DFT results

At the PBEsol level, a nanosheet of CdBr2 (cadmium bromide) shows a conduction band minimum below the vacuum level of 3.9 eV.
At the SCAN+rVV10 level, an Al2Ga2NP3(11-20) slab (P3m1) (9.2 Å film) shows a conduction band minimum below the vacuum level of 3.7 eV.
According to PBEsol, a (110) slab of Fr4HfTe4 (francium hafnium telluride) (I-42m) (21.9 Å film) has a conduction band minimum below the vacuum level of 2.0 eV.
At the rSCAN level, a nanosheet of BiSbSeTe2 (R3m) (2 layers) (remark: doubtful) shows a conduction band minimum below the vacuum level of 4.4 eV.